r2SCAN+rVV10//rev-vdW-DF2 run on O loss from adsorbed O3 to give O2* and O* on Rh(211) after preadsorption of 1.7 C5H5 per nm², slab area 1.78 × 10⁻¹⁴ cm² per cell (remark: the same calculation in rev-vdW-DF2 missed its lab check on clean surfaces' barriers; it may split as it lands; the search may have missed a lower arrangement of the layer; no saddle was found on the path; the slab's lower magnetic state isn't used) finished: height of the proposed path's energy maximum above the individually adsorbed products = 3.02 eV